First-principles data

Task: estimate the GGA-PBEsol result for the band of the Si-O stretch of O bonded to Hf and Si (mixed with the Hf-O stretch of O bonded to Hf and Si; motion of the slab's own bonds; one mode per cell) at the reacting site after the step O-HfCl3* + H2S → O-HfCl2(SH)* + HCl (earlier: HfCl4 binds at O-H and loses Cl as HCl) on α-cristobalite SiO2(101) with 4.9 single silanols per nm² (1.6 nm² cell) (remark: the product may have lower forms).
Answer: mean bond distance of the stretching bonds 1.626 Å